Within PET-OMAD-S (machine-learned potential), a neutral Sr vacancy in SrAgGe3 (space group I4mm) (25-atom cell, from the pure elements) is found to have a formation enthalpy of 3.03 eV.
Within MS-PBEl, a neutral V_Zr center in Pd2ZrSi2 (space group I4/mmm, #139) (pure-element reservoirs, 25-atom supercell) (remark: doubtful: it includes the strain energy of another functional's geometry) is found to have a formation enthalpy of 3.68 eV.
Within r2SCAN, a neutral Sc-on-Bi antisite in Sc10Ga3Bi3 (space group P-62m) (32-atom cell, from the pure elements) is found to have a formation enthalpy of 3.15 eV.
Within MS-PBEl, a neutral V_Ca center in Zn4Sc2MgCa (space group R-3m, #166) (pure-element reservoirs, 32-atom supercell) (remark: doubtful: it includes the strain energy of another functional's geometry) is found to have a formation enthalpy of 0.99 eV.
Within PET-OMat-S (machine-learned potential), a neutral P_In center (site 5 of 7) in In7N2PAs4 (space group Imm2, #44) (pure-element reservoirs, 28-atom supercell) is found to have a formation enthalpy of 0.39 eV.
Within r2SCAN, a neutral Ni_Ga center (11-fold site) in Ga8Ni6Mg (space group R-3, #148) (pure-element reservoirs, 30-atom supercell) is found to have a formation enthalpy of 1.28 eV.
A neutral C vacancy (next to 1 Mo, 4 Ti and 1 V) in Ti6VMoC4 (space group R3m) (24-atom cell, from the pure elements) was studied in r2SCAN, where its formation enthalpy equals 2.70 eV.
Within LDA, a neutral Pd vacancy (site 3 of 5) in ScPd14Au (space group P4/mmm) (32-atom cell, from the pure elements) (remark: doubtful: it includes the strain energy of another functional's geometry) is found to have a formation enthalpy of 1.99 eV.